Simulation summary

According to r2SCAN+rVV10, Ba3P [#12] (remark: the magnetic order is undecided) has a total magnetic moment per atom of 0.25 μ_B/atom. At the r2SCAN+rVV10 level, Bi2Mg2Na [#12] shows a total magnetic moment per atom of 0.00 μ_B/atom. At the Boltzmann equation in PET-MAD, on a structure that the potential relaxed and DFT didn't level, CaHgMgP2 [#156] (temperature: 300) shows an average κ_L at 300 K (MLIP, BTE) of 2.25 W/(m K), a largest principal value of the lattice thermal conductivity tensor at 300 K (machine learning interatomic potential, phonon BTE) of 2.41 W/(m K), a smallest eigenvalue of κ_lat (ML potential, phonon BTE, T = 300 K) of 1.94 W/(m K), a max/min LTC anisotropy at 300 K (MLIP-BTE) of 1.24, a direction-averaged LTC in the isotopically pure limit at 300 K (MLP-based phonon BTE) of 2.28 W/(m K) and an avg. phonon linewidth/frequency (300 K, BTE, ML potential) of 2.52 %. According to r2SCAN meta-GGA, the (01-12) surface of Na3Li(CN2)2 [R-3] has a surface energy σ of 0.41 J m-2. According to Boltzmann equation in r2SCAN+U, Er3Ni2Sb3O14 [C2] (temperature: 300) has a mean phonon Γ/ω (r2SCAN+U, 300 K) of 4.1 % and a proportion of κ_lat due to intermode phonon tunnelling at 300 K (Boltzmann transport, r²SCAN+U) of 22.49 %. According to r2SCAN+rVV10, AlBi2Cs3 [#12] (temperature: 300) has a lattice thermal conductivity κ_L in the c direction at 300 K from the phonon BTE with the r2SCAN functional of 0.28 W/(m K). According to r2SCAN+rVV10, Li2S4SnZn [#82] has a total magnetic moment per atom of 0.00 μ_B/atom. According to an index that was given by hand, B6ScW2 [#166] (gap: HSE06) (remark: with an index that was given by hand) has a mask-induced best-focus difference between two pitches of 6.9 nm, a layer thickness d (OD = 3, λ = 193 nm) of 57 nm, a dense-line contrast of the mask of 98.9 %, a thin-film refractive index (n) at λ = 193 nm of 2.60 and an optical constant k of the film at 193 nm of 1.81.